First-principles data

1. C13H9FN2O4 (P21): r²SCAN+rVV10 mean atomic volume 9.5 Å³/atom
2. orthorhombic Mg1 Sn4 Y4 (Pnma): DFT-r2SCAN mean atomic volume 26.9 Å³/atom